Al3CrS6 (R3) by r²SCAN -> Curie–Weiss temperature -55 K
CrGeNbO6 (P42nm) by r2SCAN+U -> Curie–Weiss temperature -26 K
RbAgInF6 (C2) by r²SCAN -> Curie–Weiss temperature 1.3 K
CoNi3Al4 (P4/mmm) by r²SCAN -> Curie–Weiss temperature 166 K